Calculated properties

Compound & Space group & Method & Highest mode slope [cm-1/GPa] & Highest mode Gruneisen parameter & Least Gruneisen parameter of modes from 50 cm-1 & Bulk modulus [GPa] \\
\hline
tetragonal Ag$_{2}$BeSnS$_{4}$ & I$\bar{4}$, No. 82 & r2SCAN meta-GGA & 14.2 & 1.86 & 0.7 & 66 \\